DFT results

Calculations on Pd2NiAu3Sn6 (C2/m, no. 12) with MACE-MPA-0 (machine-learned potential) yield a ΔE_f of -0.31 eV/atom.

Calculations on Zn4Si3GeO12 (R3, no. 146) with SCAN+rVV10 yield a computed band gap of 3.85 eV.

Calculations on the (110) surface of TiMnRhCo (F-43m) (8.4 Å film) with MACE-MPA-0 (machine-learned potential) yield a surface energy per unit area of 1.92 J/m^2.

Calculations on a neutral As-on-Nb antisite in BaNbAs (P4/nmm) (24-atom cell, from the pure elements) with r²SCAN yield a ΔE_f of 0.69 eV.

With HSE06@PBE, we obtain for the (010) surface of NaMoO3F (P21/m) (7.4 Å film) an ionisation energy of 9.35 eV.

Calculations on a Cd dopant on a W site (Cd(W)) in alpha-tungsten diphosphide (1 in 12) with HSE03 yield an electronic density of states near the Fermi level (within about 0.4 eV) of 0.245 states/eV per atom.

Calculations on a neutral S-on-Se antisite defect (S(Se)) in NbSnS2Se2 (P-3m1, no. 164) (24-atom cell, from the pure elements) with HSE06+D3(BJ) (remark: doubtful: it includes the strain energy of another functional's geometry) yield a ΔE_f of -0.32 eV.

With rVV10, we obtain for NbV3O10 (Pm, no. 6) an electron band mass of 2.63 m0.

With PBE0, we obtain for Be2Ge2PSbAs2 (C2) a computed band gap of 1.59 eV.

With HSE06, we obtain for Bi substituting for Sn in Au3SnSb2 (I4/mmm) (1 in 5) an electronic density of states near the Fermi level (within about 0.4 eV) of 0.354 states/eV per atom.

Calculations on a neutral Se vacancy in YAgSeTe (Cmm2) (32-atom cell, from the pure elements) with PBEsol yield a ΔE_f of 2.98 eV.

Calculations on a (10-10) slab of CaMgAu2 (about 9 Å thick (on the ordered crystal's own axes)) with vdW-DF-C09 yield a work function φ of 2.77 eV.

Calculations on Cd2Sn2P3Sb (C2) with LDA yield a computed band gap of 0.00 eV.

Calculations on ZrIr2Co (C2/m, no. 12) with PET-OMat-S (machine-learned potential) yield a G_H of 133.8 GPa, a Young's modulus E in the Hill approximation of 337.4 GPa, a stiffness matrix element C11 of 364.2 GPa, a stiffness matrix element C12 of 162.2 GPa, a stiffness matrix element C13 of 177.4 GPa and a stiffness matrix element C33 of 354.9 GPa.

With PBEsol, we obtain for TiNbMnRu (P4mm, no. 99) an electronic density of states near the Fermi level (within about 0.2 eV) of 0.323 states/eV per atom, a G_H of 100.6 GPa, a Young's modulus E in the Hill approximation of 263.9 GPa, a stiffness matrix element C11 of 443.2 GPa, a stiffness matrix element C12 of 118.0 GPa and a stiffness matrix element C13 of 134.8 GPa.

Calculations on Cd5HgTe6 (C2, no. 5) with PBEsol (remark: without LO-TO splitting) yield an ω_max(Γ) of 154 1/cm.